DFT results

monoclinic CsKTl2Cl4 [#10] by r²SCAN + spin-orbit coupling -> r2SCAN gap with the coupling 3.37 eV
orthorhombic Ba2Nb2O7 [#36] by DFT-r2SCAN -> elastic constant (C44) 23.3 GPa, elastic constant (C55) 85.5 GPa, elastic constant (C66) 55.4 GPa
hexagonal MnRu3 [#194] by DFT-r2SCAN -> mean Bader charge (Mn) 0.69 e, mean Bader charge (Ru) -0.23 e
ZrNiCuAl [P63mc] by DFT-r2SCAN -> electrons per atom (filled shells, Al 3p) 2.6, band centre from the Fermi level (filled shells, Al 3p) -3.00 eV
TaNiAs2 [P-3m1] by DFT-r2SCAN -> quadrupole coupling size (Ni) 0.575 MHz, highest NQR line (Ni) 0.287 MHz, field gradient Vzz (As) 1.86 ×10²¹ V/m², field gradient's asymmetry (As) 0.00, quadrupole coupling size (As) 14.0 MHz, highest NQR line (As) 7.00 MHz
ZrZn2Ge [I4/mmm] by DFT-r2SCAN -> field gradient Vzz (Zr) -1.31 ×10²¹ V/m², field gradient's asymmetry (Zr) 0.00, quadrupole coupling size (Zr) 5.60 MHz, highest NQR line (Zr) 1.68 MHz, field gradient Vzz (Ge) -12.2 ×10²¹ V/m², field gradient's asymmetry (Ge) 0.00
Bi2Sn2Te5 [P-3m1] by r²SCAN+rVV10 -> hole mass (in the ab plane) 0.24 m_e, hole mass (along c) 0.71 m_e
Li3TlIn2O6 [C2/m] by DFT-HSE06 -> calculated least direct gap 3.17 eV, calculated band gap with spin-orbit coupling 3.02 eV, calculated least direct gap with spin-orbit coupling 3.16 eV
orthorhombic CaPd6Ag5 [#71] by DFT-r2SCAN -> reflectance (450 nm) 50 %, reflectance (550 nm) 52 %, reflectance (633 nm) 53 %, reflectance (650 nm) 53 %
hexagonal CaRh3SnGe [#187], Sn-119 Mossbauer data by DFT-r2SCAN -> isomer shift against CaSnO3 or SnO2 (Sn) 1.65 mm/s, quadrupole splitting (Sn) 1.19 mm/s, field gradient Vzz (Sn) -14.3 ×10²¹ V/m², field gradient's asymmetry (Sn) 0.00
NaCrGe2O6 [C2/c] by r²SCAN+U -> electrons per atom (filled shells, O 2p) 5.1, band centre from the valence band top (filled shells, O 2p) -3.24 eV
monoclinic CaGaI3 [#12] by r²SCAN+rVV10 -> formation energy -1.19 eV per atom
tetragonal Ti3ZnIn2 [#123] by DFT-r2SCAN -> shear modulus 66.1 GPa, Young's modulus 164 GPa, Poisson ratio 0.24, density 6.78 g/cm³, hydrostatic bulk modulus 105 GPa, universal anisotropy index 0.40
In2CrSnBr6 [P-1] by r²SCAN+U+rVV10 -> mean Bader charge (In) 0.75 e, mean Bader charge (Cr) 1.25 e, mean Bader charge (Sn) 1.17 e, mean Bader charge (Br) -0.65 e
trigonal SrFeIrO6 [#149] by DFT-HSE06 -> calculated band gap 1.78 eV
hilgardite-1A (Ca2B5O9Cl·H2O) by DFT-r2SCAN -> electron density of states mass 0.59 m_e, effective density of conduction states at 300 K 1.1e+19 per cm³, distance to the next conduction band 1.00 eV, hole mass 4.9 m_e, hole density of states mass 9.4 m_e, effective density of valence states at 300 K 7.2e+20 per cm³
trigonal Ta2CSeS [#156] by DFT-HSE06 -> calculated band gap 0.00 eV
RbCuCl2F [I4/mcm] by r²SCAN+U -> calculated least direct gap 1.91 eV
orthorhombic V12Co3Ni [#47] by DFT-r2SCAN -> states at the Fermi level per eV per atom of its element (V 3d) 0.68, states at the Fermi level per eV per atom of its element (Co 3d) 0.59, states at the Fermi level per eV per atom of its element (Ni 3d) 0.84
Gd3CdAlS7 [P63] by DFT-r2SCAN -> field gradient Vzz (Gd) -10.2 ×10²¹ V/m², field gradient's asymmetry (Gd) 0.06, quadrupole coupling size (Gd) 312 MHz, highest NQR line (Gd) 156 MHz, field gradient Vzz (Cd) 1.74 ×10²¹ V/m², field gradient's asymmetry (Cd) 0.00
orthorhombic Mg2Ru5P3 [#36] by DFT-r2SCAN -> mean Bader basin volume (Mg) 5.2 Å³, mean Bader basin volume (Ru) 16.7 Å³, mean Bader basin volume (P) 14.6 Å³
tetragonal Sr2Pd4Ga3Ge [#115] by DFT-r2SCAN -> mean Bader charge (Sr) 1.42 e, mean Bader charge (Pd) -0.85 e, mean Bader charge (Ga) 0.22 e, mean Bader charge (Ge) -0.08 e
TlAlS2 [C2/c] by r²SCAN+rVV10 -> mean Bader basin volume (Tl) 29.5 Å³, mean Bader basin volume (Al) 5.1 Å³, mean Bader basin volume (S) 31.7 Å³
hexagonal ScAuSn [#186] by DFT-HSE06 -> calculated band gap with spin-orbit coupling 0.00 eV